At the rev-vdW-DF2 level, Cr3Si-type triniobium aluminide shows a shortest Al-Nb interatomic distance of 2.892 Å and a closest Nb–Nb separation of 2.587 Å.